First-principles data

Q: What does r2SCAN meta-GGA give for Th(AsO4)F in C2/m, No. 12?
A: The rms displacement along one axis at 298 K (Th) is 0.074 Å, the rms displacement along one axis at 298 K (As) is 0.076 Å, the rms displacement along one axis at 298 K (O) is 0.114 Å and the rms displacement along one axis at 298 K (F) is 0.147 Å.

Q: What does r2SCAN meta-GGA give for NaSrP3O9 in P-1, No. 2?
A: The rms displacement along one axis at 298 K (Na) is 0.127 Å, the rms displacement along one axis at 298 K (Sr) is 0.090 Å, the rms displacement along one axis at 298 K (P) is 0.082 Å and the rms displacement along one axis at 298 K (O) is 0.110 Å.

Q: What does r2SCAN meta-GGA give for ordered GaAs0.25P0.75 in P-43m, No. 215?
A: The rms displacement along one axis at 298 K (Ga) is 0.084 Å, the rms displacement along one axis at 298 K (As) is 0.078 Å and the rms displacement along one axis at 298 K (P) is 0.078 Å.

Task: estimate the r2SCAN meta-GGA result for V4SiTe4S4 in F-43m, No. 216.
Answer: rms displacement along one axis at 298 K (V) 0.091 Å, rms displacement along one axis at 298 K (Si) 0.085 Å, rms displacement along one axis at 298 K (Te) 0.089 Å and rms displacement along one axis at 298 K (S) 0.097 Å